Computed values

Al<sub>3</sub>AsSb<sub>2</sub> [Imm2] was studied in DFT-PBEsol, where its electron effective mass equals 0.34 m₀.

Within DFT (LDA), a sheet of Bi<sub>2</sub>Te<sub>3</sub> (bismuth telluride) [R-3m] (2 monolayers) is found to have an electron effective mass of 0.08 m₀.

Within DFT-PBEsol, Si<sub>6</sub>SnGe<sub>5</sub> [P31m] (remark: doubtful: the gap is so narrow that the bands may be inverted) is found to have an electron effective mass of 0.12 m₀.

Within DFT-PBEsol, SrZrO<sub>2</sub> (strontium zirconium oxide) [R3m] (remark: doubtful: the gap is so narrow that the bands may be inverted) is found to have an electron effective mass of 1.10 m₀.

Within revPBE, Na<sub>6</sub>SbPS<sub>8</sub> [P-4] is found to have an electron effective mass of 0.62 m₀.

Within DFT-PBEsol, GaInS<sub>3</sub> (gallium indium sulfide) [R-3] is found to have an electron effective mass of 0.07 m₀.

Mo<sub>2</sub>SSe<sub>3</sub> [P2<sub>1</sub>/m] was studied in PBE+D3(BJ) (remark: doubtful), where its electron effective mass equals 0.56 m₀.

Within DFT (LDA), a sheet of ZrSn<sub>2</sub>S<sub>6</sub> (zirconium tin sulfide) [C2/m] (2 monolayers) is found to have an electron effective mass of 0.58 m₀.

MgAl<sub>2</sub>S<sub>4</sub> (magnesium aluminum sulfide) [R-3m] was studied in PBE+D3(BJ), where its electron effective mass equals 0.47 m₀.

Within r2SCAN+D3(BJ), a sheet of In3GaSe3S [Pm] (2 layers) is found to have an electron effective mass of 0.18 m₀.

Within DFT-PBEsol, Ba<sub>3</sub>Sr<sub>2</sub>CdO<sub>6</sub> (barium strontium cadmium oxide) [Pmmm] is found to have an electron effective mass of 0.40 m₀.

PAsO<sub>4</sub> [Pnma] was studied in r2SCAN+D3(BJ), where its electron effective mass equals 1.18 m₀.